With harmonic transition-state theory on r2SCAN+rVV10//rev-vdW-DF2, we obtain for the loss of one H atom from adsorbed CHCF₂ to the Ir(100) surface, leaving CCF₂* and H* (remark: the same calculation in rev-vdW-DF2 missed its lab check on barriers; the saddle has no imaginary mode on a rigid slab) a log10 of the forward rate constant in s⁻¹ at 200 °C of 6.3, a log10 of the forward rate constant in s⁻¹ at 300 °C of 7.5, a log10 of the forward rate constant in s⁻¹ at 400 °C of 8.4 and a log10(k_rev/s⁻¹) at 300 °C, per site at unit coverages of 2.8.
With harmonic transition-state theory on r2SCAN+rVV10//rev-vdW-DF2, we obtain for the cleavage of adsorbed TiBr₄ into adsorbed TiBr₃ and one Br adatom on the Si-terminated (021) face of TiSi₂ in the C49 structure (lattice constants ordered a < c < b) (remark: the same calculation in rev-vdW-DF2 missed its lab check on barriers; an adsorbed state has a lower form, perhaps behind a barrier; DFT didn't follow the whole path) a log10 of the forward rate constant in s⁻¹ at 200 °C of 11.8, a log10 of the forward rate constant in s⁻¹ at 300 °C of 11.9 and a log10 of the forward rate constant in s⁻¹ at 400 °C of 11.9.
With harmonic transition-state theory on r2SCAN+rVV10//rev-vdW-DF2, we obtain for the reaction Ni(CO)* → Ni* + CO* on Ni-terminated δ-Ni2Si(100) (axes b < a < c) precovered with 5.7 CO per nm² (supercell area of 1.05 nm²) (remark: the same calculation in rev-vdW-DF2 missed its lab check on clean surfaces' barriers; the surface itself rearranges; no saddle, and the path may rise further; may be too fast, as any rise to the separated fragments isn't counted) a log10 of the forward rate constant in s⁻¹ at 200 °C of 1.7, a log10 of the forward rate constant in s⁻¹ at 300 °C of 3.5 and a log10 of the forward rate constant in s⁻¹ at 400 °C of 4.7.
With harmonic transition-state theory on RPBE//rev-vdW-DF2, we obtain for the reaction Rh(EtCp)* + O* → Rh* + cyclo[C(CH2CH3)(O)CHCHCHCH]* on Rh(211) (remark: an adsorbate's ring lies on the surface, and has nearly left its metal; the saddle is only one stage's, and another may be higher; DFT didn't follow the whole path) a log10(kf/s⁻¹) at 200 °C, per site at unit coverages of -10.8, a log10(kf/s⁻¹) at 300 °C, per site at unit coverages of -6.8 and a log10(kf/s⁻¹) at 400 °C, per site at unit coverages of -3.9.
With harmonic transition-state theory on optB88-vdW//rev-vdW-DF2, we obtain for the reaction H2* + Cl* → HCl* + H* on Al/Cu-terminated η2-CuAl(001) (axes b < c < a) (remark: the same calculation in rev-vdW-DF2 missed its lab check on barriers) a log10(kf/s⁻¹) at 200 °C, per site at unit coverages of -8.7, a log10(kf/s⁻¹) at 300 °C, per site at unit coverages of -5.3, a log10(kf/s⁻¹) at 400 °C, per site at unit coverages of -2.9 and a log10(k_rev/s⁻¹) at 300 °C, per site at unit coverages of 8.4.
With harmonic transition-state theory on rev-vdW-DF2, we obtain for the conversion of cyclo[CH(SiCl₂)CHCHCHCH](ads) to Cp(ads) and SiCl₂(ads) on HfSi(210) terminated by silicon (cell setting b < c < a) (remark: this method missed its lab check on barriers) a log10 of the forward rate constant in s⁻¹ at 200 °C of 8.3, a log10 of the forward rate constant in s⁻¹ at 300 °C of 9.2, a log10 of the forward rate constant in s⁻¹ at 400 °C of 9.8 and a log10(k_rev/s⁻¹) at 300 °C, per site at unit coverages of 5.8.
Calculations on the step in which adsorbed Hf(NH)Br and adsorbed H react to give adsorbed Hf(NH) and adsorbed HBr on Hf/N-terminated HfN(100) with harmonic transition-state theory on optB88-vdW//rev-vdW-DF2 (remark: the same calculation in rev-vdW-DF2 missed its lab check on barriers; freeing the products takes more than this barrier; probably too high; only an estimate, as no saddle converged; a reactant or product has no intact minimum) yield a log10(kf/s⁻¹) at 200 °C, per site at unit coverages of -24.5, a log10(kf/s⁻¹) at 300 °C, per site at unit coverages of -17.6 and a log10(kf/s⁻¹) at 400 °C, per site at unit coverages of -12.7.
With harmonic transition-state theory on r2SCAN+rVV10//rev-vdW-DF2, we obtain for the surface reaction of acac ligands with adsorbed CH₃CH₂OH to adsorbed Hacac and CH₃CH₂O on Cu(111) (Hacac: acetylacetone (enol), acac: acetylacetonate) (remark: the same calculation in rev-vdW-DF2 missed its lab check on barriers; a lower minimum lies just before the saddle) a log10(kf/s⁻¹) at 200 °C, per site at unit coverages of 10.6, a log10(kf/s⁻¹) at 300 °C, per site at unit coverages of 10.7 and a log10(kf/s⁻¹) at 400 °C, per site at unit coverages of 10.8.